DFT results

a-Ga-Zn-O (cation ratio Ga:Zn = 2:1), Ga atom (bonded to 4 O; 3.08 Å from the defect) at an O vacancy holding one H (charge +1; as H on metal; the missing O was bonded to 2 Ga and 1 Zn; nearest metals Ga at 1.7 Å, Zn at 2.0 Å, Ga at 2.5 Å, Zn at 2.9 Å and Ga at 3.1 Å) by LAK on r2SCAN geometries (remark: such values missed their lab check; a learned potential made the glass; includes a lasting rearrangement of the glass; the sign means little, as η is near 1) → gallium-71 quadrupolar coupling C_Q 10.1 MHz